Computed values

| Crystal | Space group | System | Functional | Remark | Result |
|---|---|---|---|---|---|
| HfZrO4 | Pc | La on Zr's site next to W on Hf's site, polar orthorhombic phase, Hf and Zr in alternate (001) planes, charge -2, spin 3/2, about C1 symmetry, nucleus: Zr with 7 O at 2.05 to 2.22 Å, 3.48 Å from the atom with the most spin | hybrid DFT (HSE06) | hardly checked against measurements for such a metal; the isotropic part is numerically unsure by about 3 MHz; the isotropic part lacks core polarization | ⁹¹Zr isotropic hyperfine coupling constant -4.84 MHz |
| reaction Ni(EtCp)2(g) + 14 H2O2(g) → Ni(s) + 14 CO2(g) + 23 H2(g) | - | - | rev-vdW-DF2 | this method missed its lab check, putting depositions too far uphill | reaction energy (electronic) -35.52 eV; reaction free energy at 200 °C with each gas at 1 bar -52.03 eV; reaction free energy at 300 °C with each gas at 1 bar -54.56 eV; reaction free energy at 400 °C with each gas at 1 bar -57.12 eV |
| the aqueous cleavage of the Si-Si bond of SiH3-SiH3 (a cluster model of silicon) by water | - | no further explicit waters, etchant at 1 mol/L, direct path with no adduct | ωB97M-V/SMD//B3LYP-D4 | this method missed its lab check; a structure keeps a stray imaginary mode | relative Gibbs energy of the pre-reactive complex (25 °C, separated reactants as zero) 10.6 kJ/mol |
| step CoCl$_2$* + Si* → CoCl* + SiCl* on Si-terminated CoSi$_2$(111) at a pre-existing Si coverage of 16.1 per nm² | - | 1.12 nm² cell | r2SCAN+rVV10//rev-vdW-DF2 | the same calculation in rev-vdW-DF2 missed its lab check on clean surfaces' barriers; it may split as it lands; the barrier may be too low, as DFT didn't follow the whole path; DFT didn't follow the whole path | activation energy E$_a$ (reference: reactants adsorbed separately) 0.50 eV |
| antimony in place of an ruthenium atom in amorphous Ru$_{50}$Ti$_{50}$ | - | mean over sites | RPBE on r2SCAN geometries | the same calculation in r2SCAN missed its lab check; a learned potential made the glass; some hops end in hardly any well; sites were chosen for an easy hop of the host's atom | ΔQ relative to Ru self-diffusion (ΔE$_m$ − E$_b$, vacancy mechanism, E$_b$ > 0 for attraction) -0.63 eV |
| α-AlF$_3$ | - | Br substitutional on F | hybrid DFT (HSE06) | a charge may not be stable; the carriers may be the host's own; the host's gap may be too narrow | (3+/2+) triple donor level above the valence band 0.20 eV; (3+/2+) triple donor level below the conduction band 10.34 eV |
| amorphous 2:1:3 indium-gallium-zinc oxide | - | In atom (bonded to 5 O at 2.11 to 2.32 Å), defect-free, quenched sample 6 | LAK on r2SCAN geometries | such values missed their lab check, which had only other elements; a learned potential made the glass | ¹¹⁵In NQCC (C_Q) 195 MHz |
| polar orthorhombic HfO$_2$ (space group Pca2_1) with 6.25% of the cations replaced by Y and 6.25% by P | - | stress-free, one quasi-random Hf28Y2P2O64 cell, uniform polarization reversal through the tetragonal structure | r2SCAN+rVV10 | the tetragonal structure is distorted | mean distance moved by the anions relative to the cations 0.438 Å; anion effective charge Z$_{eff}$ averaged over its displacement -1.91 e |
| Ru | #194 | interstitial C paired with Ta substituting for Ru, 96-site supercell, 4.55 Å apart, sharing 1 host neighbour, C beside 6 Ru | PBEsol on rescaled r2SCAN geometries | not checked against measurements; may not be converged with the k-mesh | binding energy E$_b$ (positive values indicate an attractive interaction) -0.001 eV |
| exit-channel complex of the gas-phase PtF$_6$ + In(CH$_3$)$_3$ → Pt(CH$_3$)F$_5$ + In(CH$_3$)$_2$F ligand exchange | - | triplet | ωB97X-D3(BJ) | - | integrated spin density on the atoms of reactant 1 0.20 |
| a-Si$_3$N$_4$ surface model with 4.3 NH$_2$ sites and 4.3 NH sites per nm² | - | etch step (*N)2(*NH)Si(NH2) + HF(g) + HF(g) → (*N)(*NH)SiF(NH2) + *NH + HF(g) (HF breaking the Si-N back bond (to *N), with a second HF as the proton's relay), at the Si that starts bonded to N at 1.71, N at 1.71, N at 1.81 and N at 1.85 Å, whose 1.81 Å bond breaks, 1.16 nm² cell | HSE06-D3(BJ)//r2SCAN+rVV10 | not checked against measurements; a proton is already shared or passed in the adsorbed state; one patch of a glass that a learned potential made; one site of one small amorphous model; the surface is metastable, as it has a lower form | ΔE$_{ads}$ of the co-adsorbed reactant pair (negative if favorable) -1.78 eV |
| TaAl$_3$ | #139 | brittle cleavage parallel to the (101) crystallographic plane, D022 structure, with a stepped cut in a cell of 5.04 × 7.40 Å at 73° | DFT (r2SCAN) | not checked against measurements; r2SCAN probably overstates the clean faces' magnetism | relaxed W$_{sep}$ (two-surface total, lowest-energy r2SCAN geometry found) 4.10 J/m² |
| gaseous InHCl2 | - | name: dichlorohydridoindium | binary-encounter-Bethe (BEB) theory on G0W0 levels//ωB97X-D3(BJ) | not checked against measurements | ⟨σ$_{ion}$ v⟩ for Maxwellian electrons at kT_e = 2 eV 2.2e-16 m³/s; ⟨σ$_{ion}$ v⟩ for Maxwellian electrons at kT_e = 3 eV 2.2e-15 m³/s; ⟨σ$_{ion}$ v⟩ for Maxwellian electrons at kT_e = 5 eV 1.5e-14 m³/s; ⟨σ$_{ion}$ v⟩ for Maxwellian electrons at kT_e = 10 eV 8e-14 m³/s |
| RhSi | Pnma | Ag migration by the vacancy mechanism, on Rh's site, paired with a vacancy of Rh, axes b < a < c | optB86b-vdW on r2SCAN geometries | not checked against measurements; an upper bound; activation energies built on it missed their lab check | migration energy along [010] 3.01 eV; upper bound on E$_m$ for in-plane migration in (001) 3.14 eV; upper-bound activation energy for migration in three dimensions 3.33 eV; peak energy of the highest impurity–vacancy exchange step, measured from the most strongly bound impurity–vacancy pair 2.25 eV |
| third transition state in the aqueous cleavage of the Ge-Ge bond of Ge(GeH3)(OH)2-GeH3 (a cluster model of germanium) by HF2⁻ | - | 1 further explicit water, etchant at 1 mol/L, associative path; at this point: 2 H transfers | ωB97M-V/SMD//B3LYP-D4 | - | intrinsic atomic orbital partial charge on the central germanium atom 1.37 e; IAO atomic charge on the departing Ge atom -0.14 e |
| amorphous 3:1:1 indium-gallium-zinc oxide | - | In atom (bonded to 5 O; 3.05 Å from the defect) at interstitial H (charge -1; as H on metal; nearest metals Zn at 1.9 Å, In at 1.9 Å, In at 2.1 Å, In at 3.1 Å and In at 3.2 Å) | LAK on r2SCAN geometries | such values missed their lab check, which had only other elements; a learned potential made the glass; usually not the lowest form at this charge; includes a lasting rearrangement of the glass | ¹¹⁵In NQCC (C_Q) -270 MHz |